DFT results

| crystal | symmetry | functional | result |
|---|---|---|---|
| ZrNb₂Te₆ | C2/m, No. 12 | r2SCAN+rVV10 | stiffness matrix element C44 30.0 GPa; stiffness matrix element C55 20.2 GPa; stiffness matrix element C66 29.2 GPa; stiffness matrix element C15 1.7 GPa; stiffness matrix element C25 4.5 GPa; stiffness matrix element C35 17.1 GPa |
| NaCr2ThO8 | I-4m2 | HSE06 | calculated E_g^dir 2.20 eV; calculated energy gap including spin-orbit interaction 2.13 eV |